Simulation summary

Crystal	Functional	Remark	Result
melt-quenched amorphous arsenic-antimony-tellurium (26 at.% As, 24 at.% Sb and 50 at.% Te)	r2SCAN with HSE06's shift	a learned potential made the glass; this method failed a lab check: Tauc gap, between like materials	theoretical Tauc-plot optical bandgap 0.595 eV
melt-quenched amorphous Ti24.6Bi6.7La3.9O64.9	r2SCAN with HSE06's shift	a learned potential made the glass	theoretical Tauc-plot optical bandgap 3.83 eV; refractive index at a wavelength of 633 nm 2.391
melt-quenched amorphous Zn26.5W7.9Ge5.1O60.5	r2SCAN with HSE06's shift	a learned potential made the glass	refractive index at a wavelength of 633 nm 1.969
melt-quenched amorphous Zn19Ge11.2W7.1O62.7	r2SCAN+rVV10	a learned potential made the glass	ρ 5.591 g/cc; modulus of elasticity in tension 69.3 GPa; average coordination number of the cations 4.49; mean bond distance 1.893 Å; E_form -1.85 eV/atom
melt-quenched amorphous Si0.071B0.5N0.429:H (30 at.% H, mass density 1.649 g cm⁻³)	r2SCAN+rVV10	a learned potential made the glass	modulus of elasticity in tension 62.6 GPa; mean bond distance 1.511 Å; E_form -0.638 eV/atom; p 0.47 GPa
amorphous La65Si22Al13 oxide	DFT-r2SCAN	a learned potential made the glass	E_form -3.471 eV/atom
melt-quenched amorphous Zn35.1Mg7.1Zr5.2O52.6	r2SCAN with HSE06's shift	a learned potential made the glass	refractive index at a wavelength of 633 nm 1.991
amorphous iron-cobalt-zirconium-boron (65 at.% Fe, 20 at.% Co, 10 at.% Zr and 5 at.% B)	DFT-r2SCAN	a learned potential made the glass	ρ 7.654 g/cc; average atomic coordination 12.4; mean bond distance 2.612 Å; E_form 0.0380 eV/atom
amorphous Zr56P25Ir14Si5	DFT-r2SCAN	a learned potential made the glass	ρ 7.639 g/cc; E_form -0.969 eV/atom
amorphous Si oxynitride with 19% N	r2SCAN+rVV10	a learned potential made the glass	ρ 2.470 g/cc; modulus of elasticity in tension 102 GPa; average coordination number of the cations 3.98; mean bond distance 1.649 Å; E_form -2.51 eV/atom
amorphous Ge36As19Se38.7Te6.3	a learned potential	-	ρ 4.628 g/cc; total atom concentration 35.28 atoms/nm³; average coordination number Z 2.935
melt-quenched amorphous Zn24.5W7.8Si6.6O61.1	DFT-r2SCAN	a learned potential made the glass	zero-frequency dielectric constant 10.6
amorphous Ge38Sb16As12Te34	r2SCAN+rVV10	a learned potential made the glass	ρ 5.532 g/cc; modulus of elasticity in tension 31.9 GPa; average atomic coordination 3.11; mean bond distance 2.667 Å; E_form 0.0857 eV/atom
amorphous cobalt-hafnium (86 at.% Co and 14 at.% Hf)	DFT-r2SCAN	a learned potential made the glass	ρ 10.27 g/cc; average atomic coordination 12.6; mean bond distance 2.596 Å; E_form -0.0258 eV/atom
melt-quenched amorphous Hf20.9Pb9.5Zn9.1O60.5	DFT-r2SCAN	a learned potential made the glass	zero-frequency dielectric constant 20.7
melt-quenched amorphous Si0.556C0.444:H (37 at.% H, mass density 2.169 g cm⁻³)	r2SCAN with HSE06's shift	a learned potential made the glass; this method failed a lab check: refractive index	refractive index at a wavelength of 633 nm 2.336
amorphous Si71La29 oxide	DFT-r2SCAN	a learned potential made the glass	zero-frequency dielectric constant 9.60
melt-quenched amorphous Si23.3Al12O64.7	DFT-r2SCAN	a learned potential made the glass	zero-frequency dielectric constant 4.52
melt-quenched amorphous B33.6Ca14.4O26.5N25.5	r2SCAN+rVV10	a learned potential made the glass	mean bond distance 1.918 Å; E_form -1.97 eV/atom
33.3Ga2O3–40GeO2–26.7WO3 glass (mol%)	r2SCAN+rVV10	a learned potential made the glass	ρ 4.864 g/cc; modulus of elasticity in tension 61.7 GPa; average coordination number of the cations 4.51; mean bond distance 1.839 Å; E_form -1.95 eV/atom
melt-quenched amorphous Ga18.4Ge8.9W6.8O65.9	r2SCAN with HSE06's shift	a learned potential made the glass	theoretical Tauc-plot optical bandgap 4.33 eV; refractive index at a wavelength of 633 nm 1.794
amorphous C95H5 at 3.355 g/cm³	r2SCAN+rVV10	a learned potential made the glass	modulus of elasticity in tension 917 GPa; average atomic coordination 3.87; mean bond distance 1.524 Å; E_form 0.564 eV/atom; p 21 GPa
amorphous Hf71La29 oxynitride with 44% N	DFT-r2SCAN	a learned potential made the glass	zero-frequency dielectric constant 25.5
amorphous Mg50Si50 oxide	r2SCAN+rVV10	a learned potential made the glass	ρ 2.738 g/cc; modulus of elasticity in tension 90.1 GPa; average coordination number of the cations 4.40; mean bond distance 1.846 Å; E_form -2.98 eV/atom
melt-quenched amorphous Hf26.4Al14.2O29.7N29.7	r2SCAN+rVV10	a learned potential made the glass	ρ 8.224 g/cc; modulus of elasticity in tension 176 GPa; average coordination number of the cations 5.32; mean bond distance 2.055 Å; E_form -2.53 eV/atom
amorphous Zn53Sn47 oxide	r2SCAN with HSE06's shift	a learned potential made the glass	refractive index at a wavelength of 633 nm 2.074
a-Co5Fe4Hf	DFT-r2SCAN	a learned potential made the glass	ρ 9.354 g/cc; average atomic coordination 12.6; mean bond distance 2.611 Å; E_form -0.000818 eV/atom
melt-quenched amorphous gallium-germanium-tellurium-selenium (24 at.% Ga, 34 at.% Ge, 20 at.% Te and 22 at.% Se)	r2SCAN+rVV10	a learned potential made the glass	ρ 5.201 g/cc; modulus of elasticity in tension 44.9 GPa; average atomic coordination 3.39; mean bond distance 2.543 Å; E_form -0.177 eV/atom
amorphous Ti74Nb20Pb6 oxide	r2SCAN with HSE06's shift	a learned potential made the glass	theoretical Tauc-plot optical bandgap 3.98 eV; refractive index at a wavelength of 633 nm 2.401
melt-quenched amorphous Hf26.1Sc12.8O40.3N20.8	r2SCAN+rVV10	a learned potential made the glass	ρ 8.107 g/cc; modulus of elasticity in tension 160 GPa; average coordination number of the cations 5.89; mean bond distance 2.130 Å; E_form -3.04 eV/atom
amorphous C40B30N30 at 2.978 g/cm³	r2SCAN+rVV10	a learned potential made the glass	modulus of elasticity in tension 477 GPa; average atomic coordination 3.49; mean bond distance 1.512 Å; E_form -0.132 eV/atom; p 9.8 GPa
melt-quenched amorphous Sb4Se3S3	DFT-r2SCAN	a learned potential made the glass	zero-frequency dielectric constant 26.1